{"formula": "SiO2(101) (α-cristobalite, 4.9 NH2/nm²)", "case": "band of the symmetric C-H stretch of CH3 bonded to C (3 modes per cell) at the reacting site after the step N-H* + Hf(NEtMe)4 → N-Hf(NEtMe)3* + HNEtMe, computational cell 1.6 nm² in area", "xc": "GGA-PBEsol", "remark": "such values missed their lab check in r2SCAN+rVV10; one of several forms of this termination; the product may have lower forms", "ω_harm (intensity-weighted mean) [cm⁻¹]": 2938}
{"formula": "Si(100)-(2×1):H with one H bonded to each Si of every dimer", "case": "band of the rock of CH3 bonded to Si (mixed with the antisymmetric Si-C stretch of CH3 bonded to Si; the 3rd highest in wavenumber of 3 such; 3 modes per cell) at the reacting site after the step Si-H* + SiMe3(NMe2) → Si-SiMe3* + HNMe2, computational cell 1.2 nm² in area", "xc": "GGA-PBEsol", "remark": "the product may have lower forms", "ω_harm (intensity-weighted mean) [cm⁻¹]": 669}